| compound | case | theory | remark | ε∞ (E ⊥ c) | extraordinary component of the high-frequency dielectric tensor, E ∥ c |
|---|---|---|---|---|---|
| AlN:As (wurtzite, 8.33% of anion sites substituted) | stress-free, Al48N44As4 cell | r²SCAN | the same calculation in r2SCAN+rVV10 missed its lab check | 4.66 | 4.99 |
| Lu-substituted wurtzite GaN (16.7% cation-site substitution) | stress-free, one quasi-random Ga40Lu8N48 cell | r²SCAN | the same calculation in r2SCAN+rVV10 missed its lab check | 5.63 | 5.77 |
| wurtzite GaN with Lu on 8.33% of the cation sites | (0001) film at 0% biaxial strain, one quasi-random Ga44Lu4N48 cell | GGA-PBEsol | the same calculation in r2SCAN+rVV10 missed its lab check | 6.00 | 6.19 |
| wurtzite GaN with Zn on 8.33% of the cation sites and Ta on 4.17% of the cation sites | stress-free, one quasi-random Ga42Zn4Ta2N48 cell | r²SCAN | the same calculation in r2SCAN+rVV10 missed its lab check | 5.58 | 5.76 |
| Ga-substituted wurtzite Al0.75Sc0.25N (16.7% cation-site substitution) | (0001) film at -3% biaxial strain, one quasi-random Al28Sc12Ga8N48 cell | GGA-PBEsol | the same calculation in r2SCAN+rVV10 missed its lab check | 5.37 | 5.61 |
| wurtzite-type AlN with calcium substituted on 16.7% and silicon on 16.7% of the cation sites | (0001) film at +2% biaxial strain, one quasi-random Al32Ca8Si8N48 cell | r²SCAN | the same calculation in r2SCAN+rVV10 missed its lab check | 4.53 | 4.59 |
| wurtzite-type GaN with strontium substituted on 4.17% and silicon on 4.17% of the cation sites | stress-free, one quasi-random Ga44Sr2Si2N48 cell | DFT-LDA | the same calculation in r2SCAN+rVV10 missed its lab check | 5.74 | 5.90 |
| Y-substituted wurtzite Al0.67Sc0.33N (8.33% cation-site substitution) | stress-free, one quasi-random Al28Sc16Y4N48 cell | r2SCAN+rVV10 | this method missed its lab check | 5.21 | 5.40 |
| wurtzite-type GaN with calcium substituted on 12.5% and zirconium on 12.5% of the cation sites | stress-free, one quasi-random Ga36Ca6Zr6N48 cell | r2SCAN+rVV10 | this method missed its lab check | 5.85 | 6.01 |
| wurtzite AlN with Ca on 16.7% of the cation sites and Zr on 16.7% of the cation sites | (0001) film at +3% biaxial strain, one quasi-random Al32Ca8Zr8N48 cell | DFT-LDA | the same calculation in r2SCAN+rVV10 missed its lab check | 5.62 | 5.88 |
| wurtzite AlN with Y on 33.3% of the cation sites | (0001) film at -1% biaxial strain, one quasi-random Al32Y16N48 cell | r2SCAN+rVV10 | this method missed its lab check | 5.18 | 5.25 |
| wurtzite-type ZnO with sodium substituted on 4.17% and gallium on 4.17% of the cation sites | stress-free, one quasi-random Zn44Na2Ga2O48 cell | r2SCAN+rVV10 | this method missed its lab check | 4.28 | 4.33 |